* barium aluminum bromide (BaAlBr$_6$) in No. 225: MACE-MPA-0 (machine-learned potential) longitudinal speed of sound in a polycrystal 2.843 km/s, transverse speed of sound in a polycrystal 1.196 km/s, elastic Debye temperature 111.0 K
* lithium hafnium cobalt germanide (LiHfCoGe) in No. 216: MACE-MPA-0 (machine-learned potential) longitudinal speed of sound in a polycrystal 5.305 km/s, transverse speed of sound in a polycrystal 2.980 km/s, elastic Debye temperature 415.7 K
* PuIn$_2$ intermetallic in No. 227: PET-OMat-S (machine-learned potential) longitudinal speed of sound in a polycrystal 2.949 km/s, transverse speed of sound in a polycrystal 1.692 km/s, elastic Debye temperature 188.9 K
* cobalt silver sulfide (Co$_2$AgS$_4$) in No. 227: SevenNet-0 (machine-learned potential) longitudinal speed of sound in a polycrystal 5.045 km/s, transverse speed of sound in a polycrystal 2.149 km/s, elastic Debye temperature 282.8 K
* Ir$_7$Ga intermetallic in No. 225: PBEsol longitudinal speed of sound in a polycrystal 5.374 km/s, transverse speed of sound in a polycrystal 3.020 km/s, elastic Debye temperature 414.8 K
* antiperovskite Co$_3$FeN: PET-OMat-S (machine-learned potential) longitudinal speed of sound in a polycrystal 6.372 km/s, transverse speed of sound in a polycrystal 3.180 km/s, elastic Debye temperature 486.7 K
* cesium sodium ytterbium iodide (Cs$_2$NaYbI$_6$) in No. 225: SevenNet-0 (machine-learned potential) longitudinal speed of sound in a polycrystal 1.854 km/s, transverse speed of sound in a polycrystal 0.843 km/s, elastic Debye temperature 77.59 K
* beryllium iron germanide (Be$_4$FeGe) in No. 216: AM05 longitudinal speed of sound in a polycrystal 7.495 km/s, transverse speed of sound in a polycrystal 4.407 km/s, elastic Debye temperature 707.3 K
* cesium bismuth fluoride (Cs$_2$BiF$_6$) in No. 225: SevenNet-0 (machine-learned potential) longitudinal speed of sound in a polycrystal 1.747 km/s, transverse speed of sound in a polycrystal 0.881 km/s, elastic Debye temperature 100.8 K
* Fe6Co5Ni in Immm: PBEsol longitudinal speed of sound in a polycrystal 6.060 km/s, transverse speed of sound in a polycrystal 2.963 km/s, elastic Debye temperature 445.9 K
* iridium germanide (Ir$_3$Ge) in No. 221: SevenNet-l3i5 (machine-learned potential) longitudinal speed of sound in a polycrystal 4.866 km/s, transverse speed of sound in a polycrystal 2.160 km/s, elastic Debye temperature 296.6 K
* half-Heusler GeInLi: MACE-MPA-0 (machine-learned potential) longitudinal speed of sound in a polycrystal 3.799 km/s, transverse speed of sound in a polycrystal 2.084 km/s, elastic Debye temperature 248.7 K
* GeN$_8$Si$_4$Sn in No. 6: GFN1-xTB (tight binding) longitudinal speed of sound in a polycrystal 7.414 km/s, transverse speed of sound in a polycrystal 3.962 km/s, elastic Debye temperature 579.0 K
* TiCo7 in Fm-3m: MEAM (force field) longitudinal speed of sound in a polycrystal 5.633 km/s, transverse speed of sound in a polycrystal 2.559 km/s, elastic Debye temperature 380.9 K
* TaNbCo$_3$Ni$_3$ intermetallic in No. 38: r2SCAN longitudinal speed of sound in a polycrystal 5.566 km/s, transverse speed of sound in a polycrystal 2.990 km/s, elastic Debye temperature 434.4 K
* Sc$_3$Hf$_2$TaCo$_6$ intermetallic in No. 65, on the lattice of Sc3Hf2TaIr6: PBEsol longitudinal speed of sound in a polycrystal 3.922 km/s, transverse speed of sound in a polycrystal 2.079 km/s, elastic Debye temperature 271.9 K
* NbCu$_7$ intermetallic in No. 225: MACE-MPA-0 (machine-learned potential) longitudinal speed of sound in a polycrystal 4.778 km/s, transverse speed of sound in a polycrystal 2.265 km/s, elastic Debye temperature 321.9 K
* tungsten aluminum fluoride (WAlF$_6$) in No. 225: MACE-MPA-0 (machine-learned potential) longitudinal speed of sound in a polycrystal 6.037 km/s, transverse speed of sound in a polycrystal 3.138 km/s, elastic Debye temperature 421.1 K
* cadmium palladium boride (Cd$_2$Pd$_6$B) in No. 225: PET-MAD-S 1.6 (machine-learned potential) longitudinal speed of sound in a polycrystal 4.473 km/s, transverse speed of sound in a polycrystal 2.205 km/s, elastic Debye temperature 298.8 K
* Co7Ge in Fm-3m: PET-OMat-S (machine-learned potential) longitudinal speed of sound in a polycrystal 5.189 km/s, transverse speed of sound in a polycrystal 2.940 km/s, elastic Debye temperature 436.7 K
* calcium gadolinium selenide (CaGd$_3$Se$_4$) in No. 65: r2SCAN (remark: not the ground state) longitudinal speed of sound in a polycrystal 4.242 km/s, transverse speed of sound in a polycrystal 2.382 km/s, elastic Debye temperature 270.2 K
* LiTiIrSn intermetallic in No. 216, on the lattice of LiHfIrSn: PET-OMat-S (machine-learned potential) longitudinal speed of sound in a polycrystal 4.385 km/s, transverse speed of sound in a polycrystal 2.361 km/s, elastic Debye temperature 306.2 K
* Zr$_3$Pd intermetallic in No. 223: SevenNet-0 (machine-learned potential) longitudinal speed of sound in a polycrystal 4.244 km/s, transverse speed of sound in a polycrystal 1.401 km/s, elastic Debye temperature 173.4 K
* ScNbZn$_4$ intermetallic in No. 216: PET-OMat-S (machine-learned potential) longitudinal speed of sound in a polycrystal 5.109 km/s, transverse speed of sound in a polycrystal 2.955 km/s, elastic Debye temperature 386.4 K
* antiperovskite Sr3SnO in Pm-3m: AM05 longitudinal speed of sound in a polycrystal 4.441 km/s, transverse speed of sound in a polycrystal 2.770 km/s, elastic Debye temperature 303.5 K
* MnZn intermetallic in No. 123, on the lattice of MnAl: PBEsol longitudinal speed of sound in a polycrystal 4.877 km/s, transverse speed of sound in a polycrystal 2.580 km/s, elastic Debye temperature 367.4 K
* GaSe (gallium selenide) in No. 225: PET-MAD-S 1.6 (machine-learned potential) longitudinal speed of sound in a polycrystal 4.046 km/s, transverse speed of sound in a polycrystal 2.091 km/s, elastic Debye temperature 255.2 K; vs experimental value: GaSe (hexagonal, P63/mmc): Debye temperature 190 K (0 K)
* Al$_2$O$_7$Si$_2$ in No. 227: PET-OMat-S (machine-learned potential) longitudinal speed of sound in a polycrystal 9.678 km/s, transverse speed of sound in a polycrystal 4.683 km/s, elastic Debye temperature 767.2 K
* MgPt$_2$ intermetallic in No. 227: EAM (force field) longitudinal speed of sound in a polycrystal 4.113 km/s, transverse speed of sound in a polycrystal 1.928 km/s, elastic Debye temperature 253.3 K
* Rh$_2$CoPb intermetallic in No. 139: PBEsol longitudinal speed of sound in a polycrystal 4.559 km/s, transverse speed of sound in a polycrystal 2.134 km/s, elastic Debye temperature 290.6 K
* MnIn in P4/mmm: PBEsol longitudinal speed of sound in a polycrystal 4.449 km/s, transverse speed of sound in a polycrystal 2.536 km/s, elastic Debye temperature 331.2 K
* cubic magnesium germanide, on the lattice of Mg2Si: PBEsol longitudinal speed of sound in a polycrystal 6.035 km/s, transverse speed of sound in a polycrystal 3.749 km/s, elastic Debye temperature 445.4 K; vs experimental value: unstrained Mg2Ge (Fm-3m): Debye temperature 492 K (single crystal, from elastic constants)